Calculations on CoYF$_{6}$ [#148] with DFT (r2SCAN) yield a calculated density of 3.667 g/cc, an avg. NN distance r$_{NN}$ of 1.945 Å, a c-axis length of 14.25 Å and an average of the 6 shortest interatomic distances from the Y site of 2.180 Å.

With DFT (PBEsol), we obtain for Ru$_{2}$Si [#189] a calculated density of 9.624 g/cc, an avg. NN distance r$_{NN}$ of 2.354 Å, a cell length a of 6.033 Å, a c-axis length of 3.781 Å and an average Ru-site bond length (first coordination sphere) of 2.628 Å. As measured, Ru2Si (Pnma) has a density of 9.749 g/cm³ (X-ray).

With DFT (r2SCAN), we obtain for AlIrFeHf [#216] a calculated density of 12.98 g/cc, an avg. NN distance r$_{NN}$ of 2.661 Å, a cell length a of 6.146 Å and an average of the 8 shortest interatomic distances from the Al site of 2.661 Å.

With DFT (r2SCAN), we obtain for Pb4Be2S3Se3 [C2/m] a calculated density of 5.952 g/cc, an avg. NN distance r$_{NN}$ of 2.527 Å, a cell length a of 6.623 Å, a lattice constant b of 12.85 Å, a c-axis length of 8.218 Å and an angle between the a and c axes of the conventional cell of 109.7 deg.

With DFT (r2SCAN), we obtain for InLaS$_{2}$ [#166] a calculated density of 4.539 g/cc, an avg. NN distance r$_{NN}$ of 2.996 Å, a cell length a of 4.255 Å, a c-axis length of 22.25 Å and an average of the 6 shortest interatomic distances from the La site of 2.904 Å.

With DFT (r2SCAN), we obtain for Mg$_{2}$PSb$_{3}$ [#36] a calculated density of 3.947 g/cc, an avg. NN distance r$_{NN}$ of 2.619 Å, a cell length a of 13.56 Å, a lattice constant b of 7.678 Å, a c-axis length of 7.191 Å and an average Sb-site bond length (first coordination sphere) of 2.555 Å.

With DFT (r2SCAN), we obtain for PbMg$_{2}$SiP$_{4}$ [#82] a calculated density of 3.592 g/cc, an avg. NN distance r$_{NN}$ of 2.373 Å, a cell length a of 5.826 Å, a c-axis length of 11.11 Å and an average of the 4 shortest interatomic distances from the P site of 2.491 Å.

Calculations on Mg$_{2}$Cd$_{2}$SeS$_{3}$ [#5] with hybrid DFT (HSE06) yield a calculated density of 3.744 g/cc, an avg. NN distance r$_{NN}$ of 2.491 Å, a cell length a of 13.04 Å, a lattice constant b of 5.836 Å, a c-axis length of 5.836 Å and an angle between the a and c axes of the conventional cell of 116.4 deg.

With DFT (r2SCAN), we obtain for V$_{2}$HfC$_{2}$N [#156] a calculated density of 8.832 g/cc, an avg. NN distance r$_{NN}$ of 2.124 Å, a cell length a of 3.076 Å, a c-axis length of 7.306 Å and an average of the 6 shortest interatomic distances from the V site of 2.128 Å.

With DFT (r2SCAN), we obtain for Hg4CdS5 [I-4m2] a calculated density of 6.891 g/cc, an avg. NN distance r$_{NN}$ of 2.560 Å, a cell length a of 4.191 Å, a c-axis length of 29.51 Å and an average of the 4 shortest interatomic distances from the Hg site of 2.567 Å.

Calculations on Na$_{3}$KS$_{4}$O$_{10}$ [#6] with DFT (PBEsol) yield a calculated density of 2.216 g/cc, an avg. NN distance r$_{NN}$ of 1.698 Å, a lattice constant b of 5.779 Å, a K–neighbour distance averaged over the 7 closest atoms of 2.808 Å and a Na–neighbour distance averaged over the 7 closest atoms of 2.630 Å.

Calculations on LiK$_{2}$P [#160] with DFT (PBEsol) yield a calculated density of 1.599 g/cc, an avg. NN distance r$_{NN}$ of 2.956 Å, a cell length a of 4.658 Å and an average of the 3 shortest interatomic distances from the P site of 2.689 Å.

With DFT (r2SCAN), we obtain for B$_{3}$Al$_{2}$P$_{4}$As [#160] a calculated density of 3.076 g/cc, an avg. NN distance r$_{NN}$ of 2.091 Å, a cell length a of 3.479 Å, a c-axis length of 44.06 Å and an average of the 4 shortest interatomic distances from the B site of 2.076 Å.

With hybrid DFT (HSE06), we obtain for Sn$_{2}$ZnMgAs$_{4}$ [#82] a calculated density of 4.893 g/cc, an avg. NN distance r$_{NN}$ of 2.543 Å, a cell length a of 5.980 Å, a c-axis length of 11.90 Å, a Zn–neighbour distance averaged over the 4 closest atoms of 2.501 Å and a Mg–neighbour distance averaged over the 4 closest atoms of 2.605 Å.

With DFT (r2SCAN), we obtain for Zn$_{3}$Cd$_{3}$O$_{2}$Te$_{4}$ [#8] a calculated density of 5.802 g/cc, an avg. NN distance r$_{NN}$ of 2.325 Å, a cell length a of 23.39 Å, a lattice constant b of 3.975 Å, a c-axis length of 6.623 Å and an angle between the a and c axes of the conventional cell of 90.33 deg.

Calculations on NiMnTiHf [#99] with DFT (r2SCAN) yield a calculated density of 9.806 g/cc, an avg. NN distance r$_{NN}$ of 2.620 Å, a cell length a of 3.085 Å, a c-axis length of 6.049 Å and an average of the 14 shortest interatomic distances from the Ni site of 2.844 Å.

Calculations on Ba2SnF6 [Immm] with DFT (r2SCAN) yield a calculated density of 5.025 g/cc, an avg. NN distance r$_{NN}$ of 2.569 Å, a cell length a of 4.310 Å, a lattice constant b of 6.069 Å, a c-axis length of 12.82 Å and an average of the 8 shortest interatomic distances from the Sn site of 2.555 Å.

Calculations on ZrS$_{2}$ (zirconium disulphide) [#227] with DFT (r2SCAN) yield a calculated density of 3.601 g/cc, an avg. NN distance r$_{NN}$ of 2.572 Å, a cell length a of 10.47 Å and an average of the 6 shortest interatomic distances from the Zr site of 2.572 Å. Measurements on ZrS2 (phase not stated) find a density of 3.87 g/cm³ (hexagonal).

Calculations on AgAuPdY [#119] with DFT (r2SCAN) yield a calculated density of 11.03 g/cc, an avg. NN distance r$_{NN}$ of 2.982 Å, a cell length a of 4.235 Å, a c-axis length of 8.397 Å and an average of the 12 shortest interatomic distances from the Y site of 2.986 Å.

With DFT (r2SCAN), we obtain for Na$_{2}$SbInTe$_{4}$ [#10] a calculated density of 5.301 g/cc, an avg. NN distance r$_{NN}$ of 3.081 Å, a cell length a of 7.504 Å, a lattice constant b of 4.358 Å, a c-axis length of 7.999 Å and an angle between the a and c axes of the conventional cell of 108.3 deg.

With DFT (r2SCAN), we obtain for PdSrO$_{3}$ [#63] a calculated density of 6.557 g/cc, an avg. NN distance r$_{NN}$ of 2.115 Å, a cell length a of 3.166 Å, a lattice constant b of 10.21 Å, a c-axis length of 7.583 Å and a Sr–neighbour distance averaged over the 8 closest atoms of 2.543 Å.

With DFT (r2SCAN), we obtain for CdMgCs$_{2}$As$_{2}$ [#115] a calculated density of 4.854 g/cc, an avg. NN distance r$_{NN}$ of 3.063 Å, a cell length a of 4.643 Å, a c-axis length of 8.767 Å and an average of the 13 shortest interatomic distances from the Cs site of 3.914 Å.

With r2SCAN+rVV10, we obtain for WZr$_{2}$S$_{6}$ [#12] a calculated density of 4.918 g/cc, a cell length a of 13.33 Å, a lattice constant b of 3.496 Å, a c-axis length of 8.450 Å and an angle between the a and c axes of the conventional cell of 106.7 deg.

With DFT (r2SCAN), we obtain for InB$_{3}$N$_{2}$As$_{2}$ [#156] a calculated density of 5.448 g/cc, an avg. NN distance r$_{NN}$ of 1.789 Å, a cell length a of 3.246 Å, a c-axis length of 10.86 Å and an average B-site bond length (first coordination sphere) of 1.787 Å.

With DFT (r2SCAN), we obtain for AlAuPt$_{2}$ [#123] a calculated density of 16.69 g/cc, an avg. NN distance r$_{NN}$ of 2.766 Å, a cell length a of 3.997 Å, a c-axis length of 3.824 Å and an average of the 12 shortest interatomic distances from the Au site of 2.786 Å.

With DFT (r2SCAN), we obtain for WTiSi [Pmmn] a calculated density of 9.324 g/cc, an avg. NN distance r$_{NN}$ of 2.568 Å, a cell length a of 3.256 Å, a lattice constant b of 4.108 Å, a c-axis length of 6.918 Å and an average of the 7 shortest interatomic distances from the Ti site of 2.714 Å.

Calculations on TaVN2 [P-6] with DFT (r2SCAN) yield a calculated density of 10.32 g/cc, an avg. NN distance r$_{NN}$ of 1.981 Å, a cell length a of 5.061 Å, a c-axis length of 5.656 Å and an average V-site bond length (first coordination sphere) of 2.006 Å.

With DFT (r2SCAN), we obtain for Al$_{2}$Pt$_{4}$TiSc [#123] a calculated density of 12.31 g/cc, an avg. NN distance r$_{NN}$ of 2.698 Å, a cell length a of 4.361 Å, a c-axis length of 6.576 Å and an average of the 14 shortest interatomic distances from the Pt site of 2.912 Å.

Calculations on NbSbO$_{5}$ [#85] with DFT (r2SCAN) yield a calculated density of 5.178 g/cc, an avg. NN distance r$_{NN}$ of 1.843 Å, a cell length a of 6.839 Å, a c-axis length of 4.040 Å and an average of the 4 shortest interatomic distances from the Sb site of 1.867 Å.

With DFT (r2SCAN), we obtain for Ga$_{2}$Ni$_{2}$Ba [#139] a calculated density of 6.737 g/cc, an avg. NN distance r$_{NN}$ of 2.614 Å, a cell length a of 4.175 Å, a c-axis length of 11.14 Å and an average of the 5 shortest interatomic distances from the Ni site of 2.561 Å.

With DFT (r2SCAN), we obtain for Al3N2As [P3m1] a calculated density of 3.687 g/cc, an avg. NN distance r$_{NN}$ of 1.979 Å, a cell length a of 3.371 Å, a c-axis length of 16.83 Å and an average of the 4 shortest interatomic distances from the As site of 2.332 Å.

Calculations on Ni$_{2}$Zr [#227] with DFT (r2SCAN) yield a calculated density of 8.382 g/cc, an avg. NN distance r$_{NN}$ of 2.585 Å, a cell length a of 6.915 Å and an average of the 6 shortest interatomic distances from the Ni site of 2.445 Å. Measurements on it find a = 6.902 Å (C15, X-ray diffraction).